Relaxed structures from a DFT study of Ge on Al's site at the Al core of the 30° Shockley partial in AlSb (F-43m)

They can include metastable forms and reference structures, such as a clean host or a free molecule. Learned potentials proposed many of the starting structures, and made any amorphous part.

The defect in the dipole's cell (Al287GeSb288, net moment 1 μB), relaxed in r2SCAN:
576
Lattice="23.3494 -21.4254 1.0394 22.1577 21.4254 -0.9375 0 0 17.4789" pbc="T T T"
Sb 13.612 10.246 -0.401
Al 16.152 11.132 -0.266
Al 31.295 11.147 -0.325
Sb 18.729 6.683 -0.214
Sb 26.308 6.673 -0.179
Al 21.257 7.564 -0.177
Al 28.82 7.563 -0.234
Sb 21.23 10.239 -0.19
Sb 28.791 10.232 -0.239
Al 23.755 11.127 -0.183
Sb 16.18 13.818 -0.238
Al 18.721 14.698 -0.157
Al 26.279 14.696 -0.175
Al 18.794 4.009 -0.143
Al 26.378 4.002 -0.118
Sb 23.759 13.802 -0.143
Sb 18.786 17.376 -0.062
Sb 26.31 17.37 -0.091
Al 16.548 0.448 0.041
Al 24.003 0.436 0.037
Al 21.326 18.283 -0.035
Sb 14.086 -0.479 0.1
Al 14.126 -3.158 0.291
Al 29.274 -3.117 0.254
Sb 31.913 -7.56 0.42
Sb 34.473 -3.911 0.422
Al 11.686 -6.844 0.503
Al 34.445 -6.621 0.523
Sb 11.692 -4.216 0.509
Sb 9.139 -7.626 0.649
Al 6.659 -3.137 0.785
Al 37.033 -3.068 0.916
Sb 6.726 -0.448 0.971
Al 4.268 0.477 1.053
Sb 44.865 -0.459 1.168
Al 42.369 0.452 1.231
Sb 4.611 3.139 1.325
Sb 37.189 -0.41 1.388
Al 7.184 4.001 1.404
Sb 7.24 6.685 1.499
Al 37.577 4.093 1.631
Sb 37.623 6.749 1.663
Al 9.791 7.542 1.697
Sb 12.434 3.063 1.821
Sb 35.077 3.252 1.823
Al 32.591 7.607 1.799
Sb 32.574 10.268 1.827
Al 12.343 11.167 1.759
Al 14.96 3.996 1.948
Sb 14.909 6.678 1.865
Sb 30.095 6.681 1.937
Sb 17.427 10.248 1.933
Al 30.151 4.009 2.011
Sb 22.526 6.673 2.016
Al 17.443 7.568 1.956
Al 25.045 7.56 2.008
Sb 25.014 10.232 1.997
Al 19.961 11.131 1.992
Al 27.531 11.121 1.955
Sb 19.977 13.809 2.031
Sb 27.525 13.79 1.992
Sb 10.408 -0.667 2.077
Sb 32.749 -0.454 2.121
Sb 20.076 3.114 2.064
Sb 27.651 3.108 2.066
Al 22.595 4 2.079
Al 22.506 14.701 2.051
Sb 22.558 17.377 2.144
Al 25.085 18.285 2.119
Sb 25.313 -0.458 2.212
Al 12.793 0.426 2.242
Al 20.242 0.445 2.234
Al 27.823 0.437 2.172
Sb 17.74 -0.451 2.275
Sb 20.395 -18.296 2.401
Al 22.92 -17.39 2.362
Sb 22.991 -14.714 2.443
Al 22.993 -6.687 2.448
Sb 22.932 -4.014 2.373
Al 17.873 -3.124 2.397
Al 25.452 -3.128 2.378
Al 17.978 -13.799 2.51
Al 25.522 -13.824 2.455
Sb 17.98 -11.131 2.534
Sb 25.547 -11.146 2.483
Al 28.081 -10.263 2.532
Al 20.498 -10.245 2.485
Sb 20.474 -7.573 2.465
Sb 28.073 -7.584 2.5
Al 15.422 -6.703 2.544
Sb 15.374 -4.031 2.486
Sb 30.565 -4.013 2.479
Al 33.088 -3.081 2.532
Al 30.605 -6.692 2.581
Al 10.401 -3.26 2.646
Al 35.057 0.717 2.636
Sb 33.166 -11.182 2.687
Al 12.939 -10.29 2.671
Sb 12.926 -7.633 2.702
Sb 35.716 -7.557 2.74
Al 7.879 -6.749 2.852
Sb 7.888 -4.089 2.922
Al 38.265 -6.704 2.981
Sb 38.326 -4.024 3.075
Al 8.181 0.435 3.084
Al 40.888 -3.144 3.174
Sb 3.06 -0.457 3.235
Al 0.57 0.459 3.298
Sb 41.143 -0.474 3.407
Al 38.653 0.404 3.522
Sb 8.497 3.079 3.579
Sb 38.802 3.103 3.758
Al 11.075 3.906 3.939
Sb 11.074 6.614 3.911
Al 36.368 7.62 3.866
Al 33.863 4.184 4.013
Sb 33.831 6.819 3.997
Al 13.607 7.549 4.025
Sb 13.611 10.247 3.969
Al 31.314 11.134 4.037
Al 28.832 7.572 4.129
Sb 28.8 10.241 4.127
Al 16.15 11.135 4.108
Sb 16.173 13.821 4.141
Sb 16.257 3.108 4.172
Sb 31.425 3.108 4.177
Al 18.786 4.001 4.229
Al 26.383 3.999 4.247
Sb 18.723 6.678 4.156
Sb 26.32 6.673 4.187
Al 21.252 7.562 4.193
Sb 21.23 10.238 4.177
Al 23.755 11.129 4.185
Sb 23.766 13.806 4.223
Al 18.714 14.699 4.221
Al 26.288 14.702 4.193
Al 31.515 0.414 4.326
Sb 23.875 3.109 4.272
Sb 18.772 17.377 4.323
Sb 26.337 17.379 4.275
Al 21.31 18.282 4.344
Sb 21.541 -0.452 4.411
Sb 29.021 -0.463 4.406
Al 16.428 0.441 4.432
Al 24.045 0.439 4.391
Sb 24.161 -18.29 4.541
Al 21.659 -3.123 4.548
Sb 13.916 -0.47 4.526
Al 19.146 -17.394 4.603
Al 26.703 -17.389 4.555
Sb 26.781 -14.711 4.642
Al 21.736 -13.82 4.637
Sb 24.26 -7.58 4.642
Sb 19.15 -4.016 4.581
Sb 26.73 -4.025 4.586
Al 29.253 -3.125 4.627
Sb 19.216 -14.717 4.676
Al 29.324 -13.831 4.712
Sb 21.752 -11.144 4.667
Sb 29.359 -11.145 4.73
Al 24.277 -10.256 4.665
Al 16.722 -10.248 4.73
Sb 16.699 -7.581 4.717
Al 19.21 -6.687 4.651
Al 26.788 -6.699 4.67
Al 14.098 -3.141 4.665
Sb 14.216 -11.154 4.83
Al 31.9 -10.259 4.847
Sb 31.916 -7.561 4.789
Sb 34.482 -3.909 4.779
Al 11.642 -6.711 4.878
Al 34.449 -6.618 4.888
Sb 11.603 -4.031 4.889
Sb 9.139 -7.625 5.016
Al 6.705 -3.149 5.15
Al 35.11 0.718 5.247
Al 37.063 -3.102 5.262
Sb 6.915 -0.466 5.279
Al 4.405 0.453 5.389
Sb 44.814 -0.46 5.57
Al 42.318 0.451 5.647
Sb 37.419 -0.475 5.729
Sb 4.632 3.127 5.685
Al 7.197 3.995 5.756
Sb 7.247 6.681 5.858
Al 37.604 4.09 5.957
Sb 37.632 6.747 6.026
Sb 35.116 3.235 6.138
Al 9.796 7.54 6.062
Al 12.342 11.169 6.128
Sb 12.402 3.047 6.203
Sb 14.899 6.662 6.237
Al 32.58 7.629 6.211
Sb 32.569 10.285 6.22
Al 14.942 3.976 6.324
Al 30.143 4.014 6.339
Sb 30.088 6.686 6.309
Al 17.436 7.557 6.326
Sb 17.427 10.239 6.301
Al 27.531 11.117 6.323
Sb 20.081 3.115 6.43
Sb 27.644 3.108 6.438
Al 22.599 4 6.445
Sb 22.528 6.673 6.382
Al 25.048 7.559 6.37
Sb 25.014 10.231 6.364
Al 19.961 11.124 6.36
Sb 19.983 13.801 6.397
Sb 27.521 13.785 6.365
Al 22.511 14.698 6.417
Sb 32.955 -0.396 6.47
Sb 22.568 17.374 6.505
Al 25.094 18.288 6.479
Sb 17.766 -0.455 6.594
Sb 25.278 -0.462 6.608
Al 20.261 0.446 6.573
Al 27.775 0.437 6.578
Al 22.91 -17.389 6.737
Sb 22.926 -4.017 6.748
Al 12.642 0.412 6.727
Sb 20.383 -18.295 6.774
Sb 22.988 -14.713 6.815
Al 25.518 -13.817 6.826
Sb 20.471 -7.573 6.84
Al 22.99 -6.689 6.821
Sb 15.378 -4.035 6.837
Sb 30.586 -3.994 6.841
Al 17.877 -3.126 6.755
Al 25.444 -3.132 6.751
Al 17.983 -13.797 6.874
Sb 17.981 -11.129 6.907
Sb 25.548 -11.14 6.853
Al 28.083 -10.256 6.903
Al 20.498 -10.245 6.857
Sb 28.081 -7.575 6.869
Al 15.427 -6.705 6.904
Al 30.616 -6.678 6.946
Al 33.114 -3.047 6.883
Al 12.939 -10.289 7.017
Sb 12.929 -7.633 7.016
Sb 33.167 -11.185 7.056
Sb 35.711 -7.556 7.111
Al 7.876 -6.758 7.224
Al 10.382 -3.256 7.165
Sb 7.873 -4.1 7.318
Al 38.257 -6.7 7.362
Sb 38.304 -4.015 7.47
Al 40.865 -3.135 7.556
Sb 3.106 -0.453 7.552
Al 0.615 0.458 7.633
Al 8.018 0.466 7.565
Sb 10.39 -0.655 7.712
Sb 41.043 -0.456 7.83
Al 38.544 0.485 7.969
Sb 8.464 3.103 7.962
Sb 38.785 3.154 8.137
Al 36.367 7.619 8.227
Al 11.059 3.911 8.318
Al 33.861 4.054 8.347
Sb 11.066 6.617 8.285
Sb 13.612 10.245 8.336
Sb 33.859 6.724 8.36
Al 13.603 7.548 8.395
Al 31.295 11.148 8.412
Sb 16.273 3.11 8.539
Sb 31.386 3.138 8.535
Sb 18.729 6.683 8.525
Al 28.82 7.564 8.499
Sb 21.231 10.239 8.548
Sb 28.791 10.233 8.499
Al 16.153 11.128 8.476
Sb 16.182 13.812 8.505
Al 31.607 0.48 8.608
Sb 23.868 3.107 8.644
Al 18.794 4.008 8.596
Al 26.377 4.002 8.615
Sb 26.308 6.673 8.559
Al 21.257 7.564 8.561
Al 23.756 11.126 8.554
Sb 23.76 13.801 8.595
Al 18.723 14.695 8.584
Al 26.28 14.696 8.563
Sb 26.311 17.37 8.648
Sb 29.105 -0.453 8.746
Sb 18.79 17.372 8.677
Al 21.33 18.281 8.707
Sb 14.086 -0.479 8.839
Sb 21.497 -0.454 8.791
Al 16.549 0.448 8.779
Al 24.002 0.436 8.773
Sb 24.173 -18.29 8.902
Al 26.714 -17.39 8.914
Al 21.646 -3.124 8.92
Al 19.15 -17.388 8.979
Sb 19.215 -14.712 9.047
Sb 26.785 -14.713 9.005
Al 21.736 -13.818 9.009
Sb 21.756 -11.142 9.037
Al 24.281 -10.253 9.036
Sb 24.266 -7.577 9.011
Al 19.198 -6.687 9.023
Al 26.794 -6.693 9.038
Sb 19.135 -4.015 8.953
Sb 26.74 -4.017 8.953
Al 14.126 -3.158 9.03
Al 29.266 -3.122 8.987
Al 29.33 -13.84 9.077
Sb 29.36 -11.152 9.098
Al 16.712 -10.25 9.099
Sb 16.684 -7.581 9.09
Sb 34.459 -3.914 9.15
Sb 14.197 -11.143 9.199
Al 31.899 -10.262 9.216
Sb 31.91 -7.564 9.158
Al 11.686 -6.843 9.242
Sb 11.693 -4.215 9.248
Al 34.442 -6.623 9.26
Sb 9.139 -7.625 9.388
Al 6.66 -3.138 9.523
Al 37.017 -3.082 9.653
Sb 6.727 -0.449 9.709
Al 4.27 0.477 9.793
Sb 44.877 -0.462 9.917
Al 42.385 0.45 9.979
Sb 37.192 -0.414 10.134
Sb 4.611 3.139 10.064
Al 7.184 4 10.143
Sb 7.24 6.685 10.238
Al 37.596 4.093 10.356
Sb 37.624 6.749 10.397
Al 9.792 7.541 10.437
Al 32.582 7.625 10.541
Al 12.344 11.163 10.497
Sb 12.435 3.063 10.56
Sb 35.08 3.277 10.568
Sb 14.91 6.677 10.604
Sb 32.57 10.281 10.573
Al 14.96 3.995 10.687
Al 30.139 4.018 10.732
Sb 30.089 6.689 10.677
Al 17.444 7.565 10.696
Al 25.044 7.561 10.745
Sb 17.429 10.245 10.673
Sb 25.014 10.233 10.736
Al 19.963 11.128 10.731
Al 27.531 11.121 10.693
Sb 27.525 13.79 10.731
Sb 10.408 -0.667 10.814
Sb 20.075 3.114 10.803
Sb 27.643 3.11 10.805
Al 22.593 4 10.817
Sb 22.525 6.673 10.754
Sb 19.98 13.806 10.771
Al 22.509 14.698 10.79
Sb 32.73 -0.464 10.871
Al 27.804 0.44 10.91
Sb 22.562 17.374 10.884
Al 25.088 18.284 10.858
Sb 17.739 -0.451 11.014
Sb 25.3 -0.459 10.955
Al 12.794 0.426 10.981
Al 20.241 0.445 10.972
Sb 20.403 -18.297 11.136
Al 22.926 -17.389 11.101
Sb 22.929 -4.015 11.114
Al 17.873 -3.123 11.137
Al 25.449 -3.129 11.118
Sb 22.993 -14.713 11.183
Al 17.98 -13.799 11.246
Al 25.523 -13.823 11.194
Sb 25.548 -11.146 11.223
Al 20.498 -10.245 11.224
Sb 20.473 -7.574 11.205
Sb 28.072 -7.584 11.239
Al 22.993 -6.688 11.188
Sb 15.374 -4.03 11.226
Sb 30.559 -4.016 11.216
Sb 17.98 -11.131 11.273
Al 28.081 -10.264 11.271
Al 15.422 -6.702 11.284
Al 30.605 -6.696 11.318
Al 33.086 -3.098 11.267
Al 35.03 0.729 11.285
Sb 33.166 -11.183 11.427
Al 12.939 -10.288 11.411
Sb 12.926 -7.631 11.443
Al 10.401 -3.259 11.385
Sb 35.718 -7.562 11.475
Al 7.879 -6.747 11.59
Al 38.265 -6.707 11.721
Sb 7.888 -4.088 11.661
Sb 38.325 -4.021 11.812
Al 8.183 0.435 11.823
Al 40.892 -3.153 11.912
Sb 3.068 -0.459 11.977
Al 0.581 0.459 12.042
Sb 41.142 -0.481 12.153
Al 38.662 0.418 12.25
Sb 8.497 3.079 12.318
Sb 38.821 3.109 12.485
Al 36.371 7.619 12.6
Al 11.076 3.906 12.679
Al 33.833 4.201 12.731
Sb 11.074 6.613 12.651
Sb 33.829 6.832 12.739
Sb 13.612 10.246 12.708
Al 13.608 7.548 12.765
Al 16.151 11.133 12.847
Al 31.31 11.143 12.78
Sb 16.257 3.108 12.912
Sb 31.402 3.125 12.91
Sb 18.724 6.676 12.896
Sb 26.316 6.675 12.927
Al 21.252 7.561 12.933
Al 28.826 7.576 12.867
Sb 21.231 10.237 12.918
Sb 28.797 10.244 12.868
Al 23.756 11.128 12.925
Sb 16.176 13.82 12.879
Al 26.29 14.701 12.933
Al 31.475 0.44 13.037
Sb 23.87 3.109 13.011
Al 18.787 4 12.969
Al 26.377 4.003 12.985
Sb 23.768 13.804 12.964
Al 18.718 14.695 12.959
Sb 26.339 17.378 13.016
Sb 29.001 -0.465 13.146
Al 24.036 0.439 13.132
Sb 18.776 17.373 13.061
Al 21.314 18.281 13.082
Sb 21.535 -0.453 13.152
Al 16.428 0.441 13.172
Sb 24.165 -18.289 13.281
Al 19.168 -17.39 13.339
Al 26.706 -17.388 13.295
Sb 19.148 -4.017 13.321
Sb 26.731 -4.024 13.327
Al 21.657 -3.124 13.288
Sb 13.915 -0.47 13.266
Sb 19.218 -14.715 13.414
Sb 26.782 -14.71 13.382
Al 21.739 -13.819 13.376
Sb 21.754 -11.143 13.406
Al 24.279 -10.255 13.404
Sb 24.261 -7.579 13.382
Al 19.209 -6.688 13.391
Al 26.79 -6.698 13.41
Al 14.098 -3.14 13.405
Al 29.254 -3.126 13.366
Al 29.325 -13.83 13.452
Sb 29.36 -11.144 13.469
Al 16.722 -10.249 13.469
Sb 16.698 -7.582 13.456
Sb 31.916 -7.561 13.527
Sb 34.48 -3.926 13.509
Sb 14.215 -11.155 13.569
Al 31.901 -10.26 13.587
Al 11.641 -6.71 13.618
Al 34.453 -6.637 13.628
Sb 11.602 -4.029 13.629
Sb 9.137 -7.619 13.757
Al 6.706 -3.149 13.89
Ge 35.082 0.735 13.903
Al 37.045 -3.111 13.992
Sb 6.919 -0.467 14.019
Al 4.41 0.453 14.131
Sb 44.816 -0.461 14.308
Al 42.322 0.454 14.387
Sb 4.633 3.127 14.425
Sb 37.382 -0.448 14.458
Al 7.198 3.995 14.496
Sb 7.248 6.681 14.597
Al 37.636 4.074 14.689
Sb 35.119 3.235 14.839
Sb 37.623 6.734 14.764
Al 9.797 7.541 14.802
Sb 12.402 3.047 14.943
Al 12.344 11.166 14.868
Sb 14.9 6.662 14.977
Sb 30.083 6.692 15.049
Al 32.575 7.633 14.953
Sb 17.427 10.238 15.04
Sb 32.568 10.288 14.96
Al 14.943 3.976 15.064
Al 30.13 4.022 15.083
Sb 22.527 6.673 15.123
Al 17.436 7.557 15.066
Al 25.046 7.56 15.113
Sb 25.013 10.231 15.105
Al 19.962 11.123 15.1
Al 27.53 11.117 15.065
Sb 19.983 13.801 15.138
Sb 27.521 13.785 15.106
Sb 32.944 -0.391 15.151
Sb 20.08 3.115 15.171
Sb 27.635 3.111 15.177
Al 22.598 4.001 15.187
Al 22.512 14.697 15.157
Sb 22.569 17.374 15.245
Al 25.094 18.288 15.219
Sb 17.764 -0.455 15.334
Sb 25.271 -0.463 15.348
Al 20.259 0.446 15.315
Al 27.765 0.441 15.322
Sb 20.388 -18.293 15.516
Al 22.916 -17.386 15.477
Sb 22.925 -4.018 15.488
Al 17.876 -3.126 15.495
Al 25.444 -3.132 15.492
Al 12.643 0.412 15.467
Sb 22.991 -14.71 15.555
Al 17.979 -13.805 15.613
Al 25.521 -13.814 15.566
Sb 17.977 -11.136 15.646
Sb 25.553 -11.135 15.593
Al 20.495 -10.249 15.596
Al 28.088 -10.249 15.643
Sb 20.469 -7.576 15.579
Sb 28.09 -7.564 15.609
Al 15.427 -6.706 15.643
Al 22.989 -6.691 15.561
Sb 15.377 -4.035 15.577
Sb 30.602 -3.971 15.581
Al 33.152 -3.061 15.628
Al 30.628 -6.666 15.687
Sb 33.168 -11.184 15.796
Al 12.939 -10.29 15.757
Sb 12.929 -7.634 15.755
Sb 35.714 -7.558 15.853
Al 10.382 -3.255 15.906
Al 7.875 -6.756 15.966
Al 38.258 -6.694 16.094
Sb 7.873 -4.098 16.059
Sb 38.303 -4.004 16.202
Al 40.868 -3.134 16.29
Sb 3.107 -0.453 16.29
Al 8.02 0.466 16.306
Al 0.616 0.459 16.371
Sb 10.391 -0.655 16.454
Sb 41.018 -0.452 16.549
Al 38.52 0.502 16.734
Sb 8.464 3.103 16.702
Sb 38.785 3.165 16.889
Sb 11.066 6.617 17.025
Al 36.368 7.612 16.971
Al 11.059 3.912 17.058
Al 33.861 4.027 17.106
Sb 33.865 6.703 17.08
Al 13.603 7.549 17.135
Sb 16.273 3.11 17.279
Sb 31.379 3.142 17.271
Al 31.627 0.492 17.366
Sb 23.869 3.107 17.385
Sb 21.498 -0.454 17.532
Sb 29.119 -0.45 17.469
Sb 24.174 -18.29 17.644
Al 19.153 -17.385 17.72
Al 26.714 -17.389 17.654
Sb 26.786 -14.711 17.745
Al 21.736 -13.817 17.748
Sb 19.134 -4.016 17.692
Sb 26.746 -4.013 17.692
Al 21.646 -3.125 17.659
Sb 19.214 -14.71 17.788
Al 29.33 -13.838 17.816
Sb 29.362 -11.15 17.837
Sb 21.757 -11.141 17.776
Al 16.711 -10.254 17.839
Al 24.282 -10.251 17.775
Sb 16.684 -7.583 17.829
Sb 24.269 -7.575 17.75
Al 19.197 -6.688 17.762
Al 26.797 -6.69 17.778
Sb 14.196 -11.148 17.936
Al 31.9 -10.259 17.955
